Computed values

- Pd₇Nb (I4/mmm): r2SCAN meta-GGA Nb 4d contribution to N(EF) in states per eV per Nb atom 0.56, Pd 4d contribution to N(EF) in states per eV per Pd atom 0.31
- TaRuIrGa (I-4m2): r2SCAN meta-GGA Ta 5d contribution to N(EF) in states per eV per Ta atom 0.23, Ru 4d contribution to N(EF) in states per eV per Ru atom 0.33, Ir 5d contribution to N(EF) in states per eV per Ir atom 0.23, Ga 4s contribution to N(EF) in states per eV per Ga atom 0.020, Ga 4p contribution to N(EF) in states per eV per Ga atom 0.11
- Zn₈Mg₃Ca (P3m1): r2SCAN meta-GGA Ca 3d contribution to N(EF) in states per eV per Ca atom 0.56, Zn 3d contribution to N(EF) in states per eV per Zn atom 0.007
- AlCrRhO6 (P42nm): r2SCAN meta-GGA Al 3p contribution to N(EF) in states per eV per Al atom 0.016, Cr 3d contribution to N(EF) in states per eV per Cr atom 0.67, Rh 4d contribution to N(EF) in states per eV per Rh atom 0.48, O 2p contribution to N(EF) in states per eV per O atom 0.18